Computed values

According to r2SCAN+D4, C3H6O (P2_1/c) has a calculated minimum direct band gap of 3.959 eV.

At the mBJ level, Al1 As1 In3 P2 Sb1 (Ima2) shows a calculated minimum direct band gap of 0.793 eV.

According to HSE12, LiAgC2 (P-6m2) (-3% biaxial strain in the (0001) plane) has a calculated minimum direct band gap of 3.600 eV and a m_h* (harmonic average over directions) of 1.136 mₑ.

At the HSE06 level, lead cadmium tin telluride (Pb2CdSnTe4) (R3m) (ε_[0001] = -1%, uniaxial) (remark: doubtful: the cell may not be fully relaxed) shows a calculated minimum direct band gap of 0.930 eV and a total energy per atom referenced to zero strain of 0.597 meV per atom.